PBEsol on HSE06 geometries predicts that a substitutional Mg impurity at the Si site neighboring a C antisite on the Si site (Mg_Si–C_Si) in 4H-silicon carbide (4H polytype, charge -1, spin 1/2, on the quasi-cubic site of Si and the quasi-cubic site of Si, about C1 symmetry, nucleus: Si with 4 C at 1.87 to 1.92 Å, 4.29 Å from the atom with the most spin) (remark: the isotropic part lacks core polarization) has an isotropic part of the ²⁹Si hyperfine tensor of -3.47 MHz and a b(²⁹Si) (A∥ = a + 2b) of -3.49 MHz.
r2SCAN on HSE06 geometries predicts that a S substitutional neighboring an Au substitutional (S_Si–Au_Si) in silicon (charge +1, spin 1, about C3v symmetry, nucleus: Si with 4 Si at 2.35 to 2.36 Å, 5.93 Å from the atom with the most spin, mean of 6 alike) (remark: the ground state is unsure; the isotropic part lacks core polarization) has an isotropic part of the ²⁹Si hyperfine tensor of -13.1 MHz and a b(²⁹Si) (A∥ = a + 2b) of -2.39 MHz.
PBEsol on HSE06 geometries predicts that Si on N's site next to Ti on Si's site in β-Si3N4 (P63/m) (charge +3, spin 1, on the N site with 3 Si at a mean 1.74 Å, about Cs symmetry, nucleus: Si with 4 N at 1.70 to 1.79 Å, 3.13 Å from the atom with the most spin, mean of 2 alike) (remark: the isotropic part lacks core polarization) has an isotropic part of the ²⁹Si hyperfine tensor of -2.53 MHz and a b(²⁹Si) (A∥ = a + 2b) of -0.43 MHz.
DFT-HSE06 gives a substitutional Zr impurity at the Si site neighboring a substitutional N impurity at the O site (Zr_Si–N_O) in alpha-quartz silica (P3_221) (charge +2, spin 1/2, about C1 symmetry, nucleus: Si with 3 O at 1.58 to 1.69 Å and 1 N at 1.79 Å, 1.79 Å from the atom with the most spin) (remark: the isotropic part lacks core polarization) an isotropic part of the ²⁹Si hyperfine tensor of 14.7 MHz and a b(²⁹Si) (A∥ = a + 2b) of -1.63 MHz.